First-principles data

## interstitial hydrogen in amorphous InGaZnO4, 168-atom sample no. 2
HSE results
remark: a learned potential made the glass; not checked against measurements; the RPA puts such levels lower in energy
transition level below conduction band (+1/-1, between each charge's most stable site, counting only the hydride at -1): -0.79 eV
transition level below conduction band (+1/-1, between each charge's most stable site): -0.70 eV